Calculated properties

Within DFT-r2SCAN, oxygen-vacancy–nitrogen complex near the interface of an amorphous HfO2 film on amorphous In2O3 (a-In2O3 side of interface 1, d = 2.4 Å) (remark: one site in one model; shallow levels aren't counted; includes a wider rearrangement of the stack) is found to have a q(EF = E_VBM), a-In2O3 of 4 e and a thermodynamically stable charge state for EF at the a-In2O3 CBM of 2 e.